Simulation summary

compound, space group, functional, result
Ti3Mn2Hg, P4/mmm, r²SCAN, modulus of rigidity (G) 50 GPa; Young's modulus E 126 GPa
Pd8In, I4/mmm, r²SCAN, ρ 11.61 g/cm³; energy relative to competing phases -1 meV atom⁻¹; energy of cohesion 4.14 eV atom⁻¹; DOS at the Fermi level 1.20 per eV per atom
Cs2Pt3S4, #69, the RPA on formation and cohesion (on r2SCAN's orbitals), formation energy from exact exchange plus RPA correlation (EXX+RPA) -0.82 eV atom⁻¹
ScNiGa5, #123, r²SCAN, magnetic moment per atom 0.0 μ_B/atom